| crystal | case | method | remark | result |
|---|---|---|---|---|
| a-Al2O3 (7.2 OH/nm²) | C atom (bonded to O and Ru; one of 2 alike) of intact adsorbed RuCpEt(CO)2, coverage 0.90 per nm² | r2SCAN ΔSCF on r2SCAN+rVV10 geometries | not checked against measurements; one small patch, and a learned potential made the glass; the surface is metastable, as it has a lower form | core-level C 1s binding-energy shift (relative to C bonded to O and Ru in gaseous RuCpEt(CO)2) -0.07 eV; initial-state part of the C 1s shift (relative to C bonded to O and Ru in gaseous RuCpEt(CO)2) 0.66 eV; final-state (screening) part of the C 1s shift (relative to C bonded to O and Ru in gaseous RuCpEt(CO)2) -0.73 eV |
| Ru(0001)-p(2×2)-O (θ = 1/4, hcp sites) | C atom (bonded to H, C and N; C-C 1.36 Å, C-N 1.38 Å) of intact adsorbed imidazole, coverage 0.99 per nm² | PBEsol ΔSCF on r2SCAN+rVV10 geometries | not checked against measurements | core-level C 1s binding-energy shift (relative to C bonded to H, C and N in gaseous imidazole, 1.37 and 1.37 Å from its heavy neighbours, after adding the adsorbate-free surface's work function) -0.35 eV |
| Si(100)(2×1) with 0.5 ML OH and 0.5 ML H paired on each dimer, with OH confined to one side of the row | C atom (bonded to 3 H and Al; one of 2 alike) of intact adsorbed AlMe2Cl, coverage 0.85 per nm² | PBEsol ΔSCF on r2SCAN+rVV10 geometries | not checked against measurements | C 1s photoelectron binding-energy shift ΔEb, taking C bonded to 3 H and Al in gaseous AlCl(CH3)2 as zero -2.05 eV |
| uncovered (110) face of molybdenum | C atom (in C8H24N4Ta; bonded to 3 H and N; one of 8 alike) of the adsorbed product of the step Ta(NMe2)5 → Ta(NMe2)4* + NMe2*, coverage 0.89 per nm² | RPBE ΔSCF on r2SCAN+rVV10 geometries | not checked against measurements; the product may have lower forms; the hole is probably overscreened in this small cell; a charge-transfer final state, so the main line may lie higher | ΔEB(C 1s) relative to C bound to 3 H and N in PDMAT vapor, vacuum-referenced by adding the adsorbate-free surface's work function 0.34 eV |
| OH-terminated α-cristobalite SiO2(101) bearing 4.9 single Si–OH groups per square nanometer | C atom (in C10H18HfNO; bonded to 3 H and C; one of 2 alike) of the adsorbed product of the step O-Hf(C5H5)(NMe2)2* + iPrOH → O-Hf(C5H5)(NMe2)(OiPr)* + HNMe2 (earlier: HfCp(NMe2)3 binds at O-H and loses NMe2 as HNMe2), coverage 0.61 per nm² | PBEsol ΔSCF on r2SCAN+rVV10 geometries | not checked against measurements; the product may have lower forms | core-level C 1s binding-energy shift (relative to C bonded to 3 H and C in gaseous iPrOH) -0.57 eV |
| bare C54-TiSi2(001) | C atom (bonded to 3 H and C; C-C 1.52 Å) of intact adsorbed acetylacetone (enol), coverage 0.64 per nm² | RPBE ΔSCF on r2SCAN+rVV10 geometries | not checked against measurements; the thin slab distorts; the surface is metastable, as it has a lower form | core-level C 1s binding-energy shift (relative to C bonded to 3 H and C in gaseous Hacac, 1.49 Å from its heavy neighbour, after adding the adsorbate-free surface's work function) -2.26 eV |
| bare, unpassivated (110) RuAl | C atom (bonded to 3 H and C; one of 2 alike) of intact adsorbed acetone, coverage 1.00 per nm² | RPBE ΔSCF on r2SCAN+rVV10 geometries | not checked against measurements | core-level C 1s binding-energy shift (relative to C bonded to 3 H and C in gaseous acetone, after adding the adsorbate-free surface's work function) -1.94 eV |
| a-HfO2 (6.7 OH/nm²) | C atom (bonded to H and 2 N) of intact adsorbed imidazole, coverage 0.84 per nm² | HSE06 ΔSCF on r2SCAN+rVV10 geometries | not checked against measurements; one small patch, and a learned potential made the glass | core-level C 1s binding-energy shift (relative to C bonded to H and 2 N in gaseous imidazole) -0.69 eV |
| (0001) face of beta-Si3N4 bearing 6.0 NH2 and 6.0 NH species per square nanometre | C atom (in C2H7NSi; bonded to 3 H and N; one of 2 alike) of the adsorbed product of the step N-H* + N-SiH(NMe2)2* → (N)2SiH(NMe2)* + HNMe2 (earlier: SiH(NMe2)3 binds at N-H and loses NMe2 as HNMe2), coverage 0.67 per nm² | PBEsol ΔSCF on r2SCAN+rVV10 geometries | not checked against measurements; the product may have lower forms | C 1s core-electron binding energy shift (ΔCEBE) from C attached to 3 H and one N in gaseous (Me2N)3SiH -1.19 eV |
| bare, unpassivated (10-10) AlN | C atom (in C4H12NSi; bonded to 3 H and N; one of 2 alike) of reacted SiMe3(NMe2) (split into C4H12NSi (on Al and N) and CH3 (on Al)), coverage 1.08 per nm² | PBEsol ΔSCF on r2SCAN+rVV10 geometries | not checked against measurements; other products may be lower | shift in carbon 1s binding energy from its value for C bonded to 3 H and one N in N,N-dimethyltrimethylsilylamine vapour -0.06 eV |
| bare non-crystalline InGaZnO4 | C atom (in C2H5; bonded to 2 H and C, and to Ga of the surface) of reacted AlEt3 (split into C4H10Al (on O) and C2H5 (on Ga)), coverage 0.86 per nm² | PBEsol ΔSCF on r2SCAN+rVV10 geometries | not checked against measurements; one small patch, and a learned potential made the glass; other products may be lower | C 1s core-level shift vs. C bonded to 2 H, C and Al in gas-phase Al(C2H5)3 0.33 eV |
| uncovered (111) face of rhodium | C atom (bonded to 2 H and C, and to Rh of the surface; one of 2 alike) of intact adsorbed C2H4, coverage 1.01 per nm² | PBEsol ΔSCF on r2SCAN+rVV10 geometries | not checked against measurements | C 1s core-level shift relative to C bonded to 2 H and one C in gas-phase C2H4 after adding the work function of the adsorbate-free surface -1.83 eV |
| bare, unpassivated (110) GaAs | C atom (bonded to H and 2 C; one of 3 alike) of intact adsorbed pyridine, coverage 0.74 per nm² | r2SCAN ΔSCF on r2SCAN+rVV10 geometries | not checked against measurements; less sure, as electrons probably drifted into a level that the hole pulls down | core-level C 1s binding-energy shift (relative to C bonded to H and 2 C in gaseous pyridine, 1.39 and 1.39 Å from its heavy neighbours) -0.33 eV; final-state (screening) part of the C 1s shift (relative to C bonded to H and 2 C in gaseous pyridine, 1.39 and 1.39 Å from its heavy neighbours) -1.81 eV |
| uncovered (111) face of copper | C atom (in C2H5S; bonded to 3 H and C) of the adsorbed product of the step EtSH → SEt* + H* (EtSH dissociates at a bond to H), coverage 1.14 per nm² | PBEsol ΔSCF on r2SCAN+rVV10 geometries | not checked against measurements; the product may have lower forms | core-level C 1s binding-energy shift (relative to C bonded to 3 H and C in gaseous EtSH, after adding the adsorbate-free surface's work function) -1.46 eV |
| TiN(111) with a mixed O/OH termination (O:OH = 2:1) filling all sites of the next N layer | C atom (in C5H14AlO; bonded to 3 H and C; one of 2 alike) of reacted AlMe2(OiPr) (turned into C5H14AlO (with H from the slab, on O)), coverage 1.08 per nm² | PBEsol ΔSCF on r2SCAN+rVV10 geometries | not checked against measurements; an idealized termination; other products may be lower; the hole is probably overscreened in this small cell | core-level C 1s binding-energy shift (relative to C bonded to 3 H and C in gaseous AlMe2(OiPr), after adding the adsorbate-free surface's work function) -1.00 eV |
| SiO2/4H-SiC (polar faces, model 4) | C atom (bonded to 1 F at 1.39 Å and 3 C at 1.63 Å; bonded to the added F; 0.9 Å into the 4H-SiC from the interface at the Si face (0001) of 4H-SiC) at a C dangling bond (backed by three C, a C on a Si site of the top layer) with added F (charge 0; 0.2 Å into the 4H-SiC from the interface at the Si face (0001) of 4H-SiC) in a stack | PBEsol ΔSCF on HSE06 geometries | atoms' shifts narrowly missed their lab check; one small model of the interface | C 1s BE shift (reference: mean peak position inside defect-free 4H-SiC) 4.64 eV; C 1s core-level shift in the initial-state approximation, relative to the average for atoms inside the 4H-SiC in the absence of the defect 4.21 eV; final-state contribution to the C 1s core-level shift relative to the mean line inside defect-free 4H-SiC 0.43 eV |
| uncovered (110) face of tungsten | C atom (in CH3; bonded to 3 H, and to 3 W of the surface) of the adsorbed product of the step SiMe3* → SiMe2* + Me* (earlier: SiMe3(NMe2) dissociates at its bond to NMe2), coverage 0.88 per nm² | PBEsol ΔSCF on r2SCAN+rVV10 geometries | not checked against measurements; the product may have lower forms | C 1s BE shift from C attached to 3 H and one Si in TMSDMA vapor, after addition of the adsorbate-free substrate's work function -0.21 eV |
| uncovered (111) face of palladium | C atom (in C2H6N; bonded to 3 H and N; one of 2 alike) of the adsorbed product of the step SiMe3(NMe2) → SiMe3* + NMe2*, coverage 0.95 per nm² | PBEsol ΔSCF on r2SCAN+rVV10 geometries | not checked against measurements; the product may have lower forms | C 1s BE shift from C attached to 3 H and one N in TMSDMA vapor, after addition of the adsorbate-free substrate's work function -0.94 eV |
| Ir(111) surface with a 1/4 ML (2×2) oxygen overlayer in fcc hollow sites | C atom (in C2H5; bonded to 2 H and C, and to O of the surface) of reacted GaEt3 (split into C2H5Ga (on Ir and O), C2H5 (on O) and C2H5 (on Ir)), coverage 0.98 per nm² | PBEsol ΔSCF on r2SCAN+rVV10 geometries | not checked against measurements; other products may be lower | core-level C 1s binding-energy shift (relative to C bonded to 2 H, C and Ga in gaseous GaEt3, after adding the adsorbate-free surface's work function) 1.50 eV |
| clean (-111) face of ZrO2 in the monoclinic phase | C atom (bonded to 2 H, N and C; one of 3 alike) of intact adsorbed Hf(NEtMe)4, coverage 0.75 per nm² | PBEsol ΔSCF on r2SCAN+rVV10 geometries | not checked against measurements | ΔBE(C 1s) vs. gas-phase TEMAHf (reference C bonded to 2 H, N and C) -0.44 eV |
| uncovered (110) face of tantalum | C atom (in C8H10O2Ru; bonded to O and Ru, and to 3 Ta of the surface; one of 2 alike) of the adsorbed product of the step Ru(dmbd)(CO)3 → Ru(dmbd)(CO)2* + CO* (dmbd = 2,3-dimethylbutadiene), coverage 0.81 per nm² | PBEsol ΔSCF on r2SCAN+rVV10 geometries | not checked against measurements; the product may have lower forms | C 1s CLS with the bare-surface work function added, vs. gaseous Ru(dmbd)(CO)3 (C site bonded to O and Ru) -3.45 eV |